First-principles data

Q: What does r2SCAN+rVV10 give for TaVSe4 [C2/m]?
A: The mean Bader charge (Ta) is 1.84 e, the mean Bader charge (V) is 1.37 e and the mean Bader charge (Se) is -0.80 e.

Q: What does r2SCAN+rVV10 give for CdSnBi2 [Fm-3m]?
A: The mean Bader charge (Cd) is 0.16 e, the mean Bader charge (Sn) is 0.13 e and the mean Bader charge (Bi) is -0.15 e.

Task: estimate the r²SCAN result for Mg2NiRhSb2 [Ibam, orthorhombic].
Answer: mean Bader charge (Mg) 1.59 e, mean Bader charge (Ni) -0.50 e, mean Bader charge (Rh) -1.10 e and mean Bader charge (Sb) -0.79 e

Task: estimate the r2SCAN+rVV10 result for FeNb4V3Se20 [Pm].
Answer: mean Bader charge (Fe) 0.99 e, mean Bader charge (Nb) 1.65 e, mean Bader charge (V) 1.39 e and mean Bader charge (Se) -0.59 e